r2SCAN with semicore states gives a Ga atom (bonded to 5 O at 1.88 to 2.05 Å) (the higher in coupling of 2 such) in Ga₂O₃ in the amorphous state (defect-free, melt-quenched sample 3) (remark: such values missed their lab check; a learned potential made the glass) a C_Q(⁷¹Ga) of 9.4 MHz.

transition-state theory with Eckart tunneling on r2SCAN-D4//ωB97X-D3(BJ) gives the gas-phase ligand exchange Al(C2H5)3 + AlH3 → AlH(C2H5)2 + AlH2(C2H5) (remark: not checked against measurements; in ωB97M-V at 300 °C it's limited by collisions, so only an upper bound; overstated, as the saddle lies below the reactants; the pair may be trapped as a complex) a log10 of the high-pressure-limit rate constant (cm³ molecule⁻¹ s⁻¹) at 100 °C of -9.4, a log10 of the high-pressure-limit rate constant (cm³ molecule⁻¹ s⁻¹) at 200 °C of -9.3, a log10 of the high-pressure-limit rate constant (cm³ molecule⁻¹ s⁻¹) at 300 °C of -9.3 and a log10 of the high-pressure-limit rate constant (cm³ molecule⁻¹ s⁻¹) at 400 °C of -9.3.

PBE0-D3(BJ)/SMD//B3LYP-D4 predicts that the aqueous reaction Hf(OH)₃-OSi(OH)₃ + F⁻ (Hf–O cleavage, Hf silicate cluster model) (1 M etchant, 3 more waters treated explicitly, bond from the metal to the incoming group forms first) (remark: this method missed its lab check; includes the metal's uptake of water; the metal may hold too few waters; forms with a further bridge, which can be much lower, were left out) has a free energy of the pre-reaction complex with respect to the isolated reactants at 25 °C of -18.9 kJ/mol, a first transition-state free energy referenced to the reactants at infinite separation (hafnium–fluorine bond formation, 25 °C) of 5.1 kJ/mol, a relative free energy ΔG of IM1 at 25 °C (bond still intact, new ligand other than water at the metal centre, separated reactants taken as zero) of -59.8 kJ/mol, a free energy at 25 °C of the second activated complex (2 hydrogen transfers) relative to the sum of the individual reactant free energies of -30.9 kJ/mol, a ΔG(IM2) relative to isolated reactants (bond unbroken, new metal-bound group other than H₂O, T = 25 °C) of -34.7 kJ/mol and a TS3 free energy vs. free reactants (Hf-O bond rupture, 25 °C) of -15.3 kJ/mol.

r2SCAN+SOC predicts that MgAg₂In (Fm-3m, no. 225) (r2SCAN-relaxed structure) (remark: the lattice has imaginary phonons at 295 K in one or more functionals) has a vF (Fermi-surface average) of 14.5 ×10⁵ m/s.

r2SCAN+rVV10 predicts that Hf₀.₅Zr₀.₅O₂:(La,F) in the polar Pca2₁ phase, 3.12% cation-site La and 1.56% anion-site F (fully relaxed Zr₁₆Hf₁₅LaO₆₃F supercell, one special quasi-random structure) has an O effective coordination number of 3.4, an average bond length of O of 2.142 angstrom, a F effective coordination number of 2.9 and an average bond length of F of 2.192 angstrom.

r2SCAN gives Ge (Fd-3m, no. 227) ([210] tensile deformation with full transverse and shear relaxation) (remark: not checked against measurements) an ε_eng at peak tensile stress of 20 %.

r2SCAN gives Mn solute at the Σ5(210)[001] STGB in fcc Cu (X_Cu substitutional at the GB, distance to GB plane 2.6 Å, one X atom per 0.86 nm²) (remark: this method missed its lab check) an E_seg relative to a substitutional site in bulk Cu (negative if bound) of -0.05 eV.

ωB97M-V//r2SCAN+rVV10 gives the reaction Hf(NEtMe)4 → HfC12H32N4(H)* (in which the surface's O-H bond parts, with what it took from the surface in brackets; Hf(NEtMe)4 = tetrakis(ethylmethylamido)hafnium) at a full inhibitor layer of bis(dimethylamino)dimethylsilane (bound by SiMe2(NMe2)2 + H* → SiC4H12N* + C2H7N; 1.7 per nm²), less one molecule per cell, on amorphous HfO2 with 6.7 OH per nm² (1.19 nm² cell) (remark: not checked against measurements; crowded by its periodic images; one patch of a glass that a learned potential made) an activation energy Ea referenced to the adsorbed state of 0.15 eV.

HSE06 on r2SCAN geometries gives a Zn atom (bonded to 4 O at 1.90 to 2.02 Å) in low-density amorphous InGaZnO₄ (4.75 g/cm³) (defect-free, melt-quenched sample 2) (remark: such values missed their lab check; a learned potential made the glass) a ⁶⁷Zn quadrupolar coupling constant C_Q of 22.3 MHz.

rev-vdW-DF2 predicts that SiI₂(a) → SiI(a) + I(a) on the Si-terminated (10-12) face of TaSi₂ (remark: this method missed its lab check) has an activation barrier relative to the adsorbed reactant of 0.00 eV and a transition-state level on the energy profile, with the gas-phase reactant as zero of -2.27 eV.

harmonic transition-state theory on RPBE//rev-vdW-DF2 predicts that CH₃CH(CH₂)CH₃ ligand transfer from adsorbed Ti(CH₃CH(CH₂)CH₃)Cl₃ to the Al-terminated γ-TiAl(110) surface to leave adsorbed TiCl₃ has a log10 of the forward rate constant in s⁻¹ at 200 °C of 8.1, a log10 of the forward rate constant in s⁻¹ at 300 °C of 9.1 and a log10 of the forward rate constant in s⁻¹ at 400 °C of 9.8.

transition-state theory on HSE06-D3(BJ)//r2SCAN+rVV10 predicts that tetrakis(dimethylamido)hafnium adsorbed on a full inhibitor layer of butylphosphonic acid (bound by BuPO3H2 + OH* → PC4H10O3* + H2O; 0.7 per nm²) on methyl-functionalized amorphous SiO₂ (model of SiOCH) with 2.8 Si-CH₃/nm² and 1.4 OH/nm² (1.45 nm² surface unit cell, gas-phase pressure of 10 Pa) (remark: not checked against measurements; one patch of a glass that a learned potential made; the slab may have a lower form; with estimated vibrations) has a base-10 logarithm of the equilibrium fractional coverage of the intact adsorbate at 250 °C, without reactions of -7.6.

PBE0-D3(BJ) gives the gas-phase reaction Ru(EtCp)2 + H2 → Ru(EtCp)H + EtCpH a magnitude of the imaginary frequency at the transition state of 1404 cm-1, a TS H-H distance (bond cleaved) of 1.252 angstrom, a TS Ru-C bond distance (cleaving bond) of 2.976 angstrom, a r‡(C···H), forming of 1.298 angstrom and a r‡(Ru···H), forming of 1.678 angstrom.

scalar-relativistic r2SCAN predicts that an isolated pair of neutral Fe and I atoms (lowest electronic state found, spin-unrestricted) has a net number of unpaired electrons at 2.2 Å of 3.

r2SCAN+rVV10 predicts that AlN(0001), with NH2 on three in four of the top Al atoms and NH3 on the rest, after adsorbing 1.0 HF per nm² (1.00 nm² cell) (remark: the polar slab has an unscreened field) has a mean net atomic charge (Bader) of added F with 1 Al neighbours of -0.91 e and a ⟨d(F–Al)⟩ for added F bonded to 1 Al of 1.712 angstrom.

HSE06 on r2SCAN geometries gives an O atom (bonded to 3 In and 1 Ga at 2.00 to 2.21 Å) in amorphous mixed oxide of indium, gallium and zinc in the atomic proportions 4:1:1 (defect-free, melt-quenched sample 3) (remark: such values missed their lab check; a learned potential made the glass) a C_Q (e²qQ/h) of ¹⁷O of 2.67 MHz.

CCSD(T)//ωB97X-D3(BJ) gives the gas-phase reaction e + SnBr₃ → SnBr₂ + Br⁺ + 2e (remark: not checked against measurements) a thermochemical threshold at 0 K of 13.04 eV.

ωB97M-V/SMD//B3LYP-D4 gives the first intermediate in the aqueous cleavage of the Si-Si bond of Si(NH2)3-SiH3 (a cluster model of silicon-rich nitride) by HF (3 further explicit waters, etchant at 1 mol/L, associative path; at this point: adduct) a WBI(Si–Si_leaving) of 0.86, an IAO partial charge of the central Si of 1.39 e, an IAO charge on the leaving Si of 0.27 e and a WBI of the newly formed Si–O bond of 0.45.

PBE0-D3(BJ)//ωB97X-D3(BJ) predicts that the C₂H₄⁺ + Fe(CO)₄ + 2e⁻ fragmentation channel of gas-phase Fe(C₂H₄)(CO)₄ under electron impact (remark: not checked against measurements; the double hybrid and the other functionals disagree; a ground state's spin is unsure) has a thermochemical threshold at 0 K of 11.36 eV.

RPBE//r2SCAN+rVV10 predicts that the reaction triazole → C2H2N3* + H* (by N-H scission; triazole = 1,2,4-triazole) on clean Ru(0001) (1.01 nm² supercell) (remark: r2SCAN+rVV10 missed its lab check on barriers) has an activation energy Ea referenced to the adsorbed state of 0.06 eV and a transition-state energy referenced to the reactants at infinite separation of 0.23 eV.

PBEsol predicts that Cl substituting for Si at the coincidence interface of B20 CoSi(001) with N-terminated TiN(111) (one solute atom per 1.15 nm², matched at 6:15 surface cells, rotated by 0°, TiN strained by 1.5% and -2.4%) (remark: the same calculation in r2SCAN missed its lab check; an idealized interface, with no sites tried inside the TiN; the interface was relaxed in a higher electronic state) has a free-surface minus interface segregation energy per solute atom (Rice-Wang, negative = embrittling), with the solute on the CoSi fracture surface of -3.09 eV.

r2SCAN gives nickel replacing tungsten (Ni(W)) in WC (P-6m2, no. 187) (remark: not checked against measurements) a solution energy of Ni relative to bulk Ni and bulk W of 3.52 eV.

PBEsol + non-self-consistent spin-orbit coupling on rescaled r2SCAN geometries gives an unsupported (0001) film with a thickness of 0.9 nm, made of Pd₂Si (P-62m, no. 189) (5-atomic-layer slab, Pd/Si-terminated on both sides with an as-cut spacing of 1.75 Å to the next Pd/Si layer, transport along [1-100] at 300 K) (remark: not checked against measurements) a conductance per unit width in the ballistic limit of 3.77 G₀/nm, a ballistic conductance per unit area of 0.329 ×10¹⁵ S/m², a ballistic conductance per area normalized to the bulk value of 0.960 and a ratio of electrical conductivity to that of the bulk for a common constant relaxation time of 0.917.

BEEF-vdW on rescaled rev-vdW-DF2 geometries gives atomic Cl on the Al/Ir-terminated IrAl(110) surface (2.0 Cl atoms/nm², most stable site) (remark: the same calculation in rev-vdW-DF2 missed its lab check on pure metals) an adsorption energy (Cl taken from gaseous HCl minus ½ H2, negative if exothermic) of -0.81 eV.

HSE06 + Boltzmann transport with a constant mean free path gives CaIrIn₄ (Pmma, no. 51) (r2SCAN-optimized geometry with lattice parameters b < c < a) (remark: the same calculation in r2SCAN missed its lab check) an ordinary low-field Hall coefficient RH for B ∥ a at 295 K (negative for electrons) of 7.73 ×10⁻¹⁰ m³/C, a low-field Hall coefficient R0 for H ∥ b at T = 295 K of 2.07 ×10⁻¹⁰ m³/C, an ordinary Hall coefficient R0 in the low-field limit (T = 295 K, H ∥ c, negative for electrons) of 10.2 ×10⁻¹⁰ m³/C and an ordinary Hall effect (OHE) coefficient averaged over orientations at 295 K (weak field, negative for electrons) of 6.67 ×10⁻¹⁰ m³/C.

ωB97M-V//ωB97X-D3(BJ) gives the gas-phase ion-pair formation e⁻ + GeH3 → GeH2⁺ (as loosely held pieces) + H⁻ + e⁻ (remark: not checked against measurements) a thermochemical threshold at 0 K of 10.33 eV.

RPBE//r2SCAN+rVV10 gives the reaction Hf* + 4 F* + H2(g) → HfHF3(g) + HF(g) at the added Hf atom (originally bonded to 6 F) on HfF₄(100) with a single HfF₄ unit added (1.52 nm² surface cell) (remark: r2SCAN+rVV10 missed its lab check on which materials etch) an energy of the overall reaction per atom removed of 1.86 eV.

transition-state theory on rev-vdW-DF2//r2SCAN+rVV10 predicts that the reaction Mo(CO)6 → Mo(CO)5* + CO at a full inhibitor layer of methanethiol (bound by MeSH + OH* → CH3S* + H2O; 4.5 per nm²), less one molecule per cell, on amorphous Al2O3 with 7.2 OH per nm² (1.11 nm² cell, gas at 10 Pa) (remark: not checked against measurements; from a constrained structure, not a true saddle; one patch of a glass that a learned potential made; the slab has a lower form; with estimated vibrations) has a common logarithm of the forward reaction rate coefficient (per second, from the adsorbed state) at 250 °C of -11.3.

transition-state theory on HSE06-D3(BJ)//r2SCAN+rVV10 gives the reaction N-H* + MoO2Cl2 → N-MoO2Cl* + HCl at a full inhibitor layer of benzotriazole (bound by benzotriazole + NH2* → C6H4N3* + NH3; 3.4 per nm²) on NH₂/NH-terminated amorphous Si₃N₄ (4.3 NH₂/nm², 4.3 NH/nm²) (1.16 nm² surface unit cell, gas-phase pressure of 10 Pa) (remark: not checked against measurements; a higher saddle may lie on the way; an unconfirmed saddle; its edge-sharing tetrahedra may be unusually reactive; one patch of a glass that a learned potential made; the slab has a lower form; with estimated vibrations) a common logarithm of the forward reaction rate coefficient (per second, from the adsorbed state) at 400 °C of -0.5.

optB88-vdW//r2SCAN+rVV10 gives the reaction O-H* + Ru(tmm)(CO)3 → O-Ru(CO)3(tmm·H)* (Ru(tmm)(CO)3 = tricarbonyl(trimethylenemethane)ruthenium) at a full inhibitor layer of trimethoxy(propyl)silane (bound by Si(nPr)(OMe)3 + H* → SiC5H13O2* + CH4O; 2.3 per nm²) on hydroxylated monoclinic ZrO2(-111), with 4.5 bridging OH per nm² (1.33 nm² cell) (remark: not checked against measurements; from a constrained structure, not a true saddle) a transition-state energy referenced to the reactants at infinite separation of 3.06 eV, an activation energy Ea referenced to the adsorbed state of 3.64 eV and a ΔETS, inhibited minus uninhibited surface, each at its best site of 2.93 eV.

rev-vdW-DF2 gives the Rh(CH₂CHCH₂)₂ + O → Rh(CH₂CHCH₂)(CH₂CHCH) + OH reaction with all species adsorbed on Rh(111) (remark: this method puts whole depositions too far uphill) a surface reaction energy ΔE, each adsorbate in its own cell of -0.21 eV.

PBE0-D3(BJ)//ωB97X-D3(BJ) gives the reaction CrCl₄(g) + e⁻ → CrCl₃(g) + Cl⁻(g) (remark: not checked against measurements) a thermochemical threshold at 0 K of -1.11 eV.